Simulation summary

InSn₂I₅(102) surface in #140
functional: r2SCAN+rVV10
E_surf: 0.18 J/m²

HfSi₂O₆(111̄) surface in #15
functional: DFT-r2SCAN
E_surf: 1.07 J/m²

Mn₃Ru(331) surface in #225
functional: DFT-r2SCAN
E_surf: 2.02 J/m²

Ta₂Nb₂C₃(101) surface in #12
functional: DFT-r2SCAN
E_surf: 2.24 J/m²

NaAlO2 in Pna21, (110) surface
functional: DFT-r2SCAN
E_surf: 1.38 J/m²

Dy₂BC(403̄) surface in #12
functional: DFT-r2SCAN
E_surf: 1.11 J/m²

Fe8Al3 in R-3m, (10-17) surface
functional: DFT-r2SCAN
E_surf: 2.20 J/m²

FeCoSn2 in P2/m, (010) surface
functional: DFT-PBEsol
E_surf: 1.18 J/m²

CdBe₂Se₃(100) surface in #43
functional: r2SCAN+rVV10
E_surf: 0.53 J/m²

Ca₄OF₆(111) surface in #137
functional: DFT-r2SCAN
E_surf: 0.79 J/m²

YSe₅(021) surface in #63
functional: r2SCAN+D4
E_surf: 0.19 J/m²

Ce2Ni3ZnSi4 in P-4m2, (100) surface
functional: DFT-r2SCAN
E_surf: 1.60 J/m²

luzonite-type In3GaAs4 in P-43m, (110) surface
functional: r2SCAN+rVV10
E_surf: 0.71 J/m²

Ag₂MoCl₆(112̄0) surface in #148
functional: r2SCAN+rVV10
E_surf: 0.30 J/m²

DyTiFe₅Co₆(010) surface in #44
functional: DFT-r2SCAN
E_surf: 2.29 J/m²

alpha-SrCr₂O₄(011) surface
functional: DFT-r2SCAN
E_surf: 1.41 J/m²

ScNb2B6 in P6/mmm, (0001) surface
functional: DFT-r2SCAN
E_surf: 3.23 J/m²

KNaLaNbO₅(111) surface in #129
functional: DFT-r2SCAN
E_surf: 0.69 J/m²

CaPbZr2O6 in Pmc21, (011) surface
functional: DFT-r2SCAN
E_surf: 1.11 J/m²

MoPd2 in Immm, (015) surface
functional: r2SCAN+rVV10
E_surf: 2.73 J/m²

BaBi₂O₄(100) surface in #12
functional: r2SCAN+rVV10
E_surf: 0.18 J/m²

ordered SnTe₀.₅S₀.₅(111̄) surface in #6
functional: r2SCAN+rVV10
remark: perhaps lowered by a distortion
E_surf: 0.29 J/m²

Ga₄GeBi₂Te(110) surface in #121
functional: r2SCAN+rVV10
E_surf: 0.59 J/m²

Tl₃NbSe₄(221) surface in #217
functional: r2SCAN+rVV10
remark: perhaps lowered by a distortion
E_surf: 0.36 J/m²